Computed values

| Crystal | Space group | System | Theory | Remark | Result |
|---|---|---|---|---|---|
| a 5-atom Al cluster on bare β-Si3N4(0001) | - | unreacted with the surface | PBEsol | the same calculation in r2SCAN+rVV10 missed its lab check; the surface is metastable, as it has a lower form | energy of the heaped or upright form less the flat-lying form 0.63 eV |
| MoSi2 | I4/mmm | Li migration by the vacancy mechanism, on Si's site, paired with a vacancy of Si, rich limits set by the pure elements or spontaneous vacancies, ignoring other compounds | RPBE on r2SCAN geometries | the same calculation in r2SCAN missed its lab check; may not be converged with the cell's size; diffusion in real samples may be far faster | Mo-rich activation energy for diffusion via equilibrium vacancies 2.41 eV; Si-rich activation energy for diffusion via equilibrium vacancies 3.10 eV |
| free-standing (-111) slab of monoclinic (P21/c) HfO2 with 5 cation layers | - | surface oxygen replaced by fluorine (2 F per O), 2 O exchanged per side per 44 Å² | r2SCAN+rVV10 | not checked against measurements | mean cation Bader charge QB in cation layer 1 from the surface, averaged over the upper and lower faces 2.70 e; mean cation Bader charge QB in cation layer 2 from the surface, averaged over the upper and lower faces 2.65 e; mean cation Bader charge QB in cation layer 3 from the surface, averaged over the upper and lower faces 2.66 e |
| yttrium-doped ZrO2 in the polar Pca2_1 phase, Y on 18.8% of cation sites with compensating V_O on 4.69% of O sites | - | zero stress, single Zr26Y6O61 SQS, single domain, axis 1 ∥ long axis, axis 3 ∥ P (fluorite reference) | r2SCAN+rVV10 | not checked against measurements; the polar phase is strongly distorted; a more distorted form of the stress-free polar phase is lower | d33 -0.6 pm/V; d31 5.0 pm/V; d32 -2.0 pm/V; d15 4.8 pm/V; d24 13.7 pm/V; thin-film piezoelectric coefficient d33,f along c, substrate-clamped -0.12 pm/V |
| gas-phase dissociative electron attachment e⁻ + AlMe2(SiCl3) → AlMe(SiCl3)⁻ + CH3 | - | - | r2SCAN-D4//ωB97X-D3(BJ) | not checked against measurements | thermochemical threshold at 0 K 1.24 eV |
| ZnO | #186 | shear displacement of 1/3[1-100] across the (0001) slip plane, glide set, ε⊥ = −3% (tension positive), work against the corresponding fixed normal stress included | PBEsol on r2SCAN geometries | not checked against measurements | γ_usf with in-plane atomic positions held fixed and relaxation along the plane normal 1129 mJ/m²; GSFE at full slip (normal relaxation only) 70.1 mJ/m² |
| amorphous TiO2 with 4.1 OH per 100 Å² of surface | - | reaction [C5H6N]* + Ru(tmm)(CO)3 → [C5H6N]Ru(tmm)(CO)2* + CO (Ru(tmm)(CO)3 = tricarbonyl(trimethylenemethane)ruthenium) at a full inhibitor layer of pyridine (bound by pyridine + H* → C5H6N*; 1.4 per nm²), surface cell area 1.46 nm², p = 10 Pa | transition-state theory on rev-vdW-DF2//r2SCAN+rVV10 | not checked against measurements; from a constrained structure, not a true saddle; one patch of a glass that a learned potential made; the reference layer relaxed to a lower form; with estimated vibrations | log10 of the forward rate constant from the adsorbed state (s⁻¹) at 250 °C -10.4 |
| gaseous GaH(OH)⁻ | - | singlet, anion of: hydrido(hydroxo)gallium | ωB97X-D3(BJ) | - | harmonic vibrational frequency of mode 1 of 6 (ascending order) 502 cm^-1; harmonic vibrational frequency of mode 2 of 6 (ascending order) 506 cm^-1; harmonic vibrational frequency of mode 3 of 6 (ascending order) 569 cm^-1; harmonic vibrational frequency of mode 4 of 6 (ascending order) 802 cm^-1; harmonic vibrational frequency of mode 5 of 6 (ascending order) 1205 cm^-1; harmonic vibrational frequency of mode 6 of 6 (ascending order) 3897 cm^-1 |
| a-Al2O3 functionalized with OH at 7.2 groups/nm² | - | surface O atom (bonded to 3 Al, and to Hf of the adsorbate; 1.8 Å below the adsorbate-free surface's top heavy atom) beside intact adsorbed HfF4, at a coverage of 0.90/nm² | HSE06 ΔSCF on r2SCAN+rVV10 geometries | its lab check passed, but had no case like this; one small patch, and a learned potential made the glass; the surface is metastable, as it has a lower form; a bond of the surface opens | O 1s binding energy (referenced to the vacuum level of the adsorbate-free surface, calibrated to one measured line) 536.02 eV; ΔEB(O 1s) relative to the substrate line 0.03 eV |
| SiHMe3 adsorbed on bare Si0.5Ge0.5(100), with buckled dimers (p(2×2)) | - | undissociated, 0.82 molecules/nm² | RPBE-D3//r2SCAN+rVV10 | the same calculation in r2SCAN+rVV10 missed its lab check; one random arrangement of the alloy | electronic adsorption energy ΔE_ads, exothermic negative -0.66 eV |
| reaction RhCp(CO)2* → Rh(CO)2* + (Cp)* on Rh(111) | - | - | rev-vdW-DF2 | this method puts whole depositions too far uphill | reaction energy at infinite separation of the adsorbed species -0.84 eV |
| a-WO3 surface (4.1 OH nm⁻²) representing the native oxide of tungsten | - | full inhibitor layer of bis(dimethylamino)dimethylsilane (bound by SiMe2(NMe2)2 + 2 H* → SiC4H13N* + C2H7N), 1.46 nm² surface unit cell, packing density 2.0 molecules/nm² | rev-vdW-DF2//r2SCAN+rVV10 | r2SCAN+rVV10 missed its lab check on layers' densities and losses; one patch of a glass that a learned potential made; the first product reacted further | mean ΔE_rxn per molecule -1.18 eV; ΔE_rxn for re-adsorbing the most weakly bound molecule -0.59 eV |
| amorphous indium gallium zinc oxide with an atomic ratio of In:Ga:Zn = 1:2:1 | - | In atom (bonded to 6 O; 3.00 Å from the defect) at interstitial H (charge +1; as a hydroxyl; nearest metals Ga at 2.4 Å, In at 2.6 Å, In at 2.7 Å, In at 2.9 Å and In at 3.0 Å) | r2SCAN | not checked against measurements; a learned potential made the glass; without the cell's charged background, about 0.2 eV higher per unit of positive charge; with the core hole its sign may differ | ΔEB(In 1s, initial state) with respect to the pristine-film In average -0.20 eV; In 1s binding energy shift in the initial-state approximation, relative to the same atom without the defect -0.03 eV |
| a-SiO2 functionalized with OH at 4.1 groups/nm² | - | C atom (in C3H10N, which has no bond to the surface; bonded to 3 H and N; one of 3 alike) of reacted NMe3 (turned into C3H10N (with H from the slab, with no bond to the surface)), at a coverage of 0.69/nm² | PBEsol ΔSCF on r2SCAN+rVV10 geometries | its lab check passed, but had no case like this; one small patch, and a learned potential made the glass; the surface is metastable, as it has a lower form; other products may be lower | C 1s binding energy (referenced to the vacuum level of the adsorbate-free surface, calibrated to one measured line) 292.15 eV |
| clean AlN(10-10) | - | O atom (bonded to C, and to Al of the surface) of intact adsorbed HCOOH, at a coverage of 1.08/nm² | r2SCAN ΔSCF on r2SCAN+rVV10 geometries | not checked against measurements; at best metastable, as a reacted form is lower | O 1s binding energy shift relative to O bonded to C in gas-phase HCOOH -3.45 eV; ΔBE_initial(O 1s) vs. O bonded to C in HCOOH(g) -1.36 eV; final-state relaxation contribution to the O 1s chemical shift from oxygen bonded to carbon in the free HCOOH molecule -2.09 eV |
| wet-etch step in which aqueous HF and H3O⁺ together break the Si-O bond of SiH(OH)2-OSiH3 (a cluster representing HSQ) | - | 3 additional explicit water molecules, 1 M preassociated etchant, associative pathway | LC-ωPBE-D3(BJ)/SMD//B3LYP-D4 | this method missed its lab check; in ωB97M-V/SMD it lies below a neighboring minimum, so is no barrier from that side | ΔG(TS3, Si–O cleavage) vs. separated reactants at 25 °C 39.8 kJ/mol |
| the aqueous cleavage of the Sc-O bond of Sc(OH)2(H2O)-OSc(OH)2(H2O) (a cluster model of Sc2O3) by HF2⁻ | - | 3 further explicit waters, etchant at 1 mol/L, a path on which the metal first binds the new group | ωB97M-V/SMD//B3LYP-D4 | this method missed its lab check; the change with temperature is unreliable; the metal has fewer neighbors than in many solids, so may react far more easily than its film; the metal may hold too few waters; ωB97M-V's barriers on metals are below measured ones; forms with a further bridge, which can be much lower, were left out | ΔG‡ at 80 °C (maximum rise in G from the reactants or any prior minimum) 55.6 kJ/mol; log10 k (Eyring, per bond, k in s⁻¹, 80 °C, 1 M etchant) 4.6 |
| gas-phase dissociation RhCp(CO)(N2) → RhCp(N2) + CO | - | - | B2GP-PLYP-D3(BJ)//ωB97X-D3(BJ) | not checked against measurements; a ground state's spin is unsure | BDE at 0 K 2.58 eV |
| hydrogen interstitial defect in amorphous In-Ga-Zn oxide of metal composition In:Ga:Zn = 1:3:2 | - | mean over O sites with In1Ga2Zn1 coordination | r2SCAN | a learned potential made the glass; not checked against measurements | relative energy with respect to the average oxygen site, charge +1 0.22 eV |
| gaseous RhO(OH) | - | name: hydroxooxorhodium | B2GP-PLYP-D3(BJ)//ωB97X-D3(BJ) | the singlet is spin-contaminated, so the true gap is probably about twice this | S–T gap E_singlet − E_triplet (without ZPVE) 0.33 eV |
| IrF4 | Fdd2 | - | optB88-vdW//rev-vdW-DF2 | not checked against measurements; open d shells are described poorly without a U | E_f -1.52 eV atom⁻¹ |
| bare W(110) vs. a-SiO2 (4.1 OH/nm²) | - | initial uptake of MoOCl4 with no inhibitor, precursor pressure of 10 Pa | transition-state theory on r2SCAN+rVV10 (no better than guessing on published processes) | this method missed its lab check on sticking probabilities; first steps on ideal surfaces, not a film's selectivity; one patch of a glass that a learned potential made; the slab has a lower form; this approach missed its lab check on selectivity; uptake on W(110) may be too high | log10 of the W(110)/SiO2 uptake rate ratio at 250 °C 1.2; log10 of the W(110)/SiO2 uptake rate ratio at 400 °C 1.8; log10 of the W(110)/SiO2 uptake rate ratio at 550 °C 2.3 |
| adsorbate-free Si(001)-(2×1) | - | reaction SiH2(g) → SiH2* (addition to dangling bonds; the Si atom bridges the two sites) at the two atoms of one dimer (bare Si and bare Si), surface cell area 2.36 nm² | HSE06-D3(BJ)//r2SCAN+rVV10 | not checked against measurements; a structure isn't fully relaxed | reaction energy from separated reactants to product -3.66 eV |
| melt-quenched amorphous InGaZnO4 (quench rate 3 K/ps) | - | O atom (bonded to 1 In, 1 Ga and 1 Zn; 2.71 Å from the defect) at an O vacancy holding one H (charge -1; as H on metal; the missing O was bonded to 1 In and 2 Ga; nearest metals Ga at 1.6 Å, In at 1.6 Å, Ga at 2.2 Å, In at 3.1 Å and Ga at 3.6 Å) | HSE06 on r2SCAN geometries | such values missed their lab check; a learned potential made the glass; metals trap two of the electrons, and in HSE06 such forms are almost never as stable as charge +1 | ¹⁷O quadrupole coupling constant (C_Q) 4.49 MHz |